At the HSE06 level, a gallium–chlorine defect pair (GaZr–ClO) in monoclinic zirconia (charge -1, spin 1/2, on the O site with 3 Zr at a mean 2.09 Å, about C1 symmetry, nucleus: Zr with 7 O at 2.05 to 2.30 Å, 5.64 Å from the atom with the most spin) (remark: hardly checked against measurements for such a metal; this charge is never the stable one; the orbital term is left out, and may be large; the isotropic part lacks core polarization) shows a ⁹¹Zr anisotropic hyperfine coupling constant b (A∥ = a + 2b) of 0.39 MHz.

According to B3LYP-D4/C-PCM, the third transition state in the aqueous cleavage of the Si-H bond of SiH2(NH2)-H (a cluster model of hydrogen-rich nitride or polysilazane) by F⁻ (3 further explicit waters, etchant at 1 mol/L, associative path; at this point: Si-O forms) has a length of the Si–H bond to the leaving group of 1.509 Å, a magnitude of the unstable-mode frequency of 161 cm^-1, an incipient Si–O bond length of 2.508 Å and an attack angle relative to the bond to the leaving group of 175 deg.